Simulation summary

trigonal Zr₃NiCu₂Al₃ (space group P31m), neutral copper self-interstitial, supercell size: 27 atoms / r²SCAN / density of states within about 0.4 eV of the Fermi level 0.509 states/eV per atom
(100) tetragonal SrPdSi₃ surface (space group I4mm), film 4.3 angstroms in thickness / GGA-PBEsol / work function 3.93 eV
(100) tetragonal MnCoZn₂ surface (space group I4/mmm), film 3.6 angstroms in thickness / r²SCAN / density of states within about 0.2 eV of the Fermi level 0.304 states/eV per atom / spin polarisation near the Fermi level 34.65 % / largest spin moment on one atom 4.088 μB
(001) monoclinic PdAuCu₃ surface (space group C2/c), film 8.7 angstroms in thickness / GGA-PBEsol / work function 5.06 eV